clean m-HfO₂(-111), Br atom (in Br3Si; bonded to Si) of reacted SiBr4 (split into Br3Si (on Hf and O) and Br (on Hf)), areal coverage of 0.76 per square nanometer
functional: PBEsol ΔSCF on r²SCAN+rVV10 geometries
remark: not checked against measurements; other products may be lower
core-level Br 3d5/2 binding-energy shift (relative to Br bonded to Si in gaseous SiBr4): -0.64 eV

amorphous SiO2 with 4.1 OH per nm², Br atom (in Br2Sn; bonded to Sn; one of 2 alike) of the adsorbed product of the step O-H* + O-SnBr3* → (O)2SnBr2* + HBr (earlier: SnBr4 binds at O-H and loses Br as HBr), coverage 0.69 per nm²
functional: r²SCAN ΔSCF on r²SCAN+rVV10 geometries
remark: not checked against measurements; one small patch, and a learned potential made the glass; the surface is metastable, as it has a lower form; the product may have lower forms
core-level Br 3d5/2 binding-energy shift (relative to Br bonded to Sn in gaseous SnBr4): 0.00 eV
initial-state part of the Br 3d5/2 shift (relative to Br bonded to Sn in gaseous SnBr4): 0.45 eV
final-state (screening) part of the Br 3d5/2 shift (relative to Br bonded to Sn in gaseous SnBr4): -0.45 eV